Calculated properties

With r2SCAN+rVV10, we obtain for Cs4P3 (space group Cmcm, No. 63) an average Bader volume per Cs atom of 37.8 Å^3 and an average Bader volume per P atom of 34.8 Å^3.